Simulation summary

Calculations on a neutral Ta vacancy (next to 2 As and 4 P) in Ta2Nb4As3P3 in Cm (36-atom cell) with DFT-PBEsol yield a N(E) within ~0.4 eV of E_F of 0.411 states/eV per atom.
With DFT (r2SCAN), we obtain for Hf2BC3 in Imm2 a N(E) within ~0.4 eV of E_F of 0.283 states/eV per atom.